Calculated properties

PBE0@PBE run on wurtzite ZnSe in P63mc finished: computed energy gap = 3.21 eV; vs lab value: band gap = 2.8 eV (wurtzite, 0 K, direct)